Computed values

## B₂NP [P4̄m2]
vdW-DF3-opt2 results
m_e*: 0.33 m_0

## GaAl4N5 [Imm2]
GGA-PBEsol results
remark: doubtful
m_e*: 0.37 m_0

## NaTlBa2Br6 [R3]
LAK results
m_e*: 1.18 m_0

## NaCaP [F4̄3m]
MS0 results
m_e*: 0.66 m_0

## InAl4PSb4 [R3m]
HSE results
m_e*: 0.14 m_0

## Li₂BaTe₂ [I4/mmm]
r²SCAN results
remark: doubtful
m_e*: 0.43 m_0

## Ga₂AlNP₂ [I4̄m2]
GGA-PBEsol results
m_e*: 0.15 m_0

## Ca₃Nb₂O₈ [C2/m]
r²SCAN results
m_e*: 0.66 m_0